DFT results

formula  symmetry  functional  atomic volume [Å³ per atom]
monoclinic HfWO<sub>4</sub>  P2<sub>1</sub>/c  r2SCAN  11.3
tetragonal Ag<sub>2</sub>HgGeTe<sub>4</sub>  I-42m  r²SCAN+D4  31.8